[r2SCAN] monoclinic Sn4Pt2Sr3 (C2/m, No. 12): states at the Fermi level per eV per atom of its element (Sr 4d) = 0.42, states at the Fermi level per eV per atom of its element (Pt 5d) = 0.27, states at the Fermi level per eV per atom of its element (Sn 5s) = 0.037, states at the Fermi level per eV per atom of its element (Sn 5p) = 0.43
[r2SCAN] Zr12Co6In (Im-3): states at the Fermi level per eV per atom of its element (Zr 4d) = 1.16, states at the Fermi level per eV per atom of its element (Co 3d) = 0.59, states at the Fermi level per eV per atom of its element (In 5s) = 0.040, states at the Fermi level per eV per atom of its element (In 5p) = 0.62
[r2SCAN] tetragonal SnRh5Ca2Si2 (P4/mbm, No. 127): states at the Fermi level per eV per atom of its element (Ca 3d) = 0.067, states at the Fermi level per eV per atom of its element (Rh 4d) = 0.26, states at the Fermi level per eV per atom of its element (Sn 5s) = 0.054, states at the Fermi level per eV per atom of its element (Sn 5p) = 0.23, states at the Fermi level per eV per atom of its element (Si 3p) = 0.10
[r2SCAN+rVV10] monoclinic PuCa2SrTe4 (P2/m, No. 10): states at the Fermi level per eV per atom of its element (Sr 4d) = 0.16, states at the Fermi level per eV per atom of its element (Ca 3d) = 0.14, states at the Fermi level per eV per atom of its element (Pu 6d) = 0.41, states at the Fermi level per eV per atom of its element (Pu 5f) = 1.13, states at the Fermi level per eV per atom of its element (Te 5s) = 0.001, states at the Fermi level per eV per atom of its element (Te 5p) = 0.017
[r2SCAN] rhombohedral Ag2CuMg4 (R-3m, No. 166): states at the Fermi level per eV per atom of its element (Cu 3d) = 0.053, states at the Fermi level per eV per atom of its element (Ag 4d) = 0.020
[r2SCAN] cubic Ga16Ni7Ti6 (Fm-3m, No. 225): states at the Fermi level per eV per atom of its element (Ti 3d) = 0.80, states at the Fermi level per eV per atom of its element (Ni 3d) = 0.32, states at the Fermi level per eV per atom of its element (Ga 4s) = 0.019, states at the Fermi level per eV per atom of its element (Ga 4p) = 0.080
[r2SCAN] monoclinic GaZn2Ru (P21/m, No. 11): states at the Fermi level per eV per atom of its element (Ru 4d) = 0.51, states at the Fermi level per eV per atom of its element (Zn 3d) = 0.010, states at the Fermi level per eV per atom of its element (Ga 4s) = 0.033, states at the Fermi level per eV per atom of its element (Ga 4p) = 0.22
[r2SCAN] Y2AuSn2 (C2/m): states at the Fermi level per eV per atom of its element (Y 4d) = 1.02, states at the Fermi level per eV per atom of its element (Au 5d) = 0.11, states at the Fermi level per eV per atom of its element (Sn 5s) = 0.026, states at the Fermi level per eV per atom of its element (Sn 5p) = 0.32
[r2SCAN] hexagonal ZnCr2C (P63/mmc, No. 194): states at the Fermi level per eV per atom of its element (Cr 3d) = 0.87, states at the Fermi level per eV per atom of its element (Zn 3d) = 0.011, states at the Fermi level per eV per atom of its element (C 2p) = 0.12
[r2SCAN] CaNpP2 (R-3m): states at the Fermi level per eV per atom of its element (Ca 3d) = 0.072, states at the Fermi level per eV per atom of its element (Np 6d) = 0.15, states at the Fermi level per eV per atom of its element (Np 5f) = 0.78, states at the Fermi level per eV per atom of its element (P 3p) = 0.083
[r2SCAN] orthorhombic RhMnAs2 (Pmn21, No. 31): states at the Fermi level per eV per atom of its element (Mn 3d) = 0.34, states at the Fermi level per eV per atom of its element (Rh 4d) = 0.47, states at the Fermi level per eV per atom of its element (As 4s) = 0.051, states at the Fermi level per eV per atom of its element (As 4p) = 0.27
[r2SCAN] orthorhombic Pt5CaSi3 (Cmcm, No. 63): states at the Fermi level per eV per atom of its element (Ca 3d) = 0.22, states at the Fermi level per eV per atom of its element (Pt 5d) = 0.25, states at the Fermi level per eV per atom of its element (Si 3p) = 0.32